DFT results

Compound & Case & Method & Remark & Result \\
\hline
TaC(100)-supported Re_2 cluster (bare support) & most stable flat-lying geometry & r²SCAN+rVV10 & - & shortest Re-Re bond length in the cluster 2.36 Å; shortest distance to a surface C atom 1.92 Å; cluster charge by Bader (QTAIM) partitioning -0.32 e; cluster net spin magnetic moment from Hirshfeld analysis 1.4 Bohr magnetons; adhesion energy from a single-point free-cluster reference at the supported geometry (positive if bound) 8.26 eV \\
Re_n cluster (n = 2) on a 4H-SiC(0001) slab with all top Si atoms singly H-terminated & minimum-energy geometry found, adsorbate–surface reaction allowed & r²SCAN+rVV10 & it reacts with the surface, and a lower structure may well be missing & shortest Re-Re bond length in the cluster 2.18 Å; shortest distance to a surface H atom 1.66 Å; cluster charge by Bader (QTAIM) partitioning 0.10 e; cluster net spin magnetic moment from Hirshfeld analysis 0.0 Bohr magnetons; adhesion energy from a single-point free-cluster reference at the supported geometry (positive if bound) 5.49 eV \\